- rhombohedral CH6F6N3As (R-3m): B3LYP computed smallest direct gap 5.340 eV